Computed values

PtAl2 (Fm-3m), Br migration by the interstitial mechanism, at rest Br takes a site of Pt and pushes that atom out, under 1 bar each of HBr and H2, as if the solution stayed dilute and no compound formed / r2SCAN+rVV10 + harmonic transition-state theory on rescaled r2SCAN geometries and vibrations (remark: not checked against measurements; the lowest interstitial has a host atom off its site, which may take a high barrier to reach; in the undisturbed crystal it would dissolve less, bind to vacancies much more strongly and perhaps move faster; one saddle of the network is mostly a move of host atoms, with an assumed prefactor; reaching this path from the most stable site may cost more) / base-10 logarithm of the permeability in atoms per meter per second at 100 °C -38.9 / base-10 logarithm of the permeability in atoms per meter per second at 400 °C -13.5 / base-10 logarithm of the permeability in atoms per meter per second at 800 °C -1.7
N_O defect in a-Ga-Zn-O (Ga/Zn = 1/2), mean over sites, Fermi level at the conduction band minimum, against ½N2 and ½O2 / DD-PBE0 (remark: a learned potential made the glass; not checked against measurements, and a related check on crystals missed; a single hole may be bound too weakly) / defect formation energy, q = 0 4.63 eV
2L InTe with parallel GaSe-type layers, sliding AbbA BccB → AbbA CaaC, sites lettered from the bottom, anions in capitals / LDA (remark: the same calculation in r2SCAN+rVV10 missed its lab check) / Frenkel–Kontorova width of a shear-type domain wall 2.99 nm
BAs (F-43m) at 3.12% Be occupancy of the B site (1.1×10²¹ Be atoms per cm³), periodic array of neutral dopants, at the undoped r2SCAN lattice, no spin-orbit coupling / HSE06 on r2SCAN geometries (remark: not checked against measurements) / EV(doped) − EV(undoped) with the host cores aligned 0.165 eV / VBM spectral weight 96 % / Be share of the VB edge 2.3 % / ΔEC on doping (host-core aligned) 0.077 eV / remaining spectral weight at the bottom of the conduction band 98 % / proportion of the CBM wavefunction residing on Be 0.8 %
α-cristobalite SiO2(101) with 4.9 single silanols per nm², reaction O-Ta(NMe2)4* + N2H4 → O-Ta(NMe2)3(NHNH2)* + HNMe2 (co-reactant's ligand exchange; following O-H* + Ta(NMe2)5 → O-Ta(NMe2)4* + HNMe2; the grafted Ta is bonded to one O of the surface), 1.63 nm² cell / rev-vdW-DF2//r2SCAN+rVV10 (remark: not checked against measurements) / initial-state adsorption energy ΔE_ads (negative if energetically favourable) -0.67 eV / net energy change from isolated reactants to isolated products -0.21 eV / E_rxn at the preferred site among those considered (non-interacting reactants to non-interacting products) -0.52 eV / E(adsorbed products before desorption) − E(separated reactants) -1.20 eV / energy of desorption of the volatile reaction product 0.99 eV
gas-phase abstraction Pt(acac)2 + Cl → Pt(CH3C(O)CHC(CH2)O)(acac) + HCl, acac: acetylacetonate / transition-state theory with Eckart tunneling on PW6B95-D3(BJ)//ωB97X-D3(BJ) (remark: not checked against measurements) / log10 rate constant (cm3 molecule-1 s-1, 100 °C, high-P limit) -9.4 / log10 rate constant (cm3 molecule-1 s-1, 200 °C, high-P limit) -9.5 / log10 rate constant (cm3 molecule-1 s-1, 300 °C, high-P limit) -9.6 / log10 rate constant (cm3 molecule-1 s-1, 400 °C, high-P limit) -9.7
Al(N(CH3)2)2(C5H5) on the Al-terminated (10-11) facet of Ni2Al3 / detailed balance with unit sticking on RPBE//rev-vdW-DF2 (remark: the same calculation in rev-vdW-DF2 missed its lab check on binding energies; an adsorbate's ring lies on the surface, and has nearly left its metal) / log10(kd/s⁻¹) for desorption at 200 °C 8.9 / log10(kd/s⁻¹) for desorption at 300 °C 11.3 / log10(kd/s⁻¹) for desorption at 400 °C 12.9
amorphous In-Ga mixed oxide with a molar In-to-Ga ratio of 1:5, Ga atom (bonded to 4 O; 3.59 Å from the defect) (the higher in coupling of 2 such) at an O vacancy holding one H (charge +1; as H on metal; the missing O was bonded to 3 Ga; nearest metals Ga at 1.9 Å, Ga at 2.1 Å, Ga at 2.4 Å, Ga at 3.4 Å and Ga at 3.6 Å) / LAK on r2SCAN geometries (remark: such values missed their lab check; a learned potential made the glass; includes a lasting rearrangement of the glass) / ⁷¹Ga NMR quadrupolar coupling parameter C_Q 24.0 MHz
the reaction HI* + F* → HF* + I* on Ir(111) precovered with 13.6 F per nm², 1.03 nm² cell / harmonic transition-state theory on rev-vdW-DF2 (remark: this method missed its lab check on clean surfaces' barriers; an adsorbed state may be short-lived; the path may rise further; only an estimate, as no saddle converged; may be too fast, as any rise to the separated fragments isn't counted) / base-10 logarithm of the per-site forward rate constant in s⁻¹ at 200 °C and unit coverages 13.0 / base-10 logarithm of the per-site forward rate constant in s⁻¹ at 300 °C and unit coverages 13.1 / base-10 logarithm of the per-site forward rate constant in s⁻¹ at 400 °C and unit coverages 13.1
Cl occupying the oxygen site in a-InGaZnO4 / DD-PBE0 (remark: a learned potential made the glass; not checked against measurements; some of the neutral vacancies are shallow in r2SCAN, and may ionise in a larger cell) / standard deviation over sites of the Fermi level, counted upwards from the conduction band minimum, at which the ion takes two electrons and parts into a neutral O vacancy and a distant ion (charge +1) 0.43 eV
antiparallel AbC AccA stacking of a GaSe-prototype AlSe layer on a PtSe2 layer, sites lettered from the bottom, anions in capitals, strained to a common lattice / LDA (remark: not checked against measurements) / computed electronic band gap 1.15 eV
elementary step Al(CH3CH(CH2)CH3)2(EtCp)(ads) → Al(CH3CH(CH2)CH3)2(ads) + EtCp(ads) on RuAl(100) (Al termination) / rev-vdW-DF2 (remark: this method missed its lab check; an adsorbate's ring lies on the surface, and has nearly left its metal; no saddle, and the path may rise further; the top lies below the separated reactants or products) / top of the proposed energy profile, referenced to the adsorbed reactant 0.05 eV